{"compound": "triclinic RbAlBr6", "space_group": "#1", "method": "r2SCAN+rVV10", "average Bader charge of Rb [e]": 0.87, "average Bader charge of Al [e]": 2.36, "average Bader charge of Br [e]": -0.54}
{"compound": "cubic Rb2TeI6", "space_group": "#225", "method": "r2SCAN+rVV10", "average Bader charge of Rb [e]": 0.87, "average Bader charge of Te [e]": 0.91, "average Bader charge of I [e]": -0.44}
{"compound": "tetragonal La2Zn4In3Ga", "space_group": "#115", "method": "r2SCAN", "average Bader charge of La [e]": 1.45, "average Bader charge of Zn [e]": -0.31, "average Bader charge of In [e]": -0.42, "average Bader charge of Ga [e]": -0.40}
{"compound": "monoclinic SrTiF5", "space_group": "#15", "method": "r2SCAN+U", "average Bader charge of Sr [e]": 1.75, "average Bader charge of Ti [e]": 2.21, "average Bader charge of F [e]": -0.79}
{"compound": "FrCa2Ta3O10", "space_group": "P4/mmm", "method": "r2SCAN", "average Bader charge of Fr [e]": 0.91, "average Bader charge of Ca [e]": 1.65, "average Bader charge of Ta [e]": 2.99, "average Bader charge of O [e]": -1.32}
{"compound": "tetragonal Sc2NiSi2", "space_group": "#127", "method": "r2SCAN", "average Bader charge of Sc [e]": 1.46, "average Bader charge of Ni [e]": -0.90, "average Bader charge of Si [e]": -1.01}
{"compound": "monoclinic Ca2GaSn2", "space_group": "#12", "method": "r2SCAN", "average Bader charge of Ca [e]": 1.35, "average Bader charge of Ga [e]": -0.48, "average Bader charge of Sn [e]": -1.11}
{"compound": "tetragonal Sr2NiH5", "space_group": "#107", "method": "r2SCAN", "average Bader charge of Sr [e]": 1.45, "average Bader charge of Ni [e]": -0.01, "average Bader charge of H [e]": -0.58}
{"compound": "tetragonal Ag2CuAsSe4", "space_group": "#82", "method": "r2SCAN+rVV10", "average Bader charge of Ag [e]": 0.34, "average Bader charge of Cu [e]": 0.44, "average Bader charge of As [e]": 0.62, "average Bader charge of Se [e]": -0.43}
{"compound": "monoclinic InSb2Se", "space_group": "#8", "method": "r2SCAN+rVV10", "average Bader charge of In [e]": 0.71, "average Bader charge of Sb [e]": 0.05, "average Bader charge of Se [e]": -0.81}
{"compound": "orthorhombic Mg3InBi", "space_group": "#63", "method": "r2SCAN+rVV10", "average Bader charge of Mg [e]": 1.36, "average Bader charge of In [e]": -1.99, "average Bader charge of Bi [e]": -2.09}
{"compound": "orthorhombic Ta3WB4", "space_group": "#38", "method": "r2SCAN", "average Bader charge of Ta [e]": 1.22, "average Bader charge of W [e]": 0.54, "average Bader charge of B [e]": -1.05}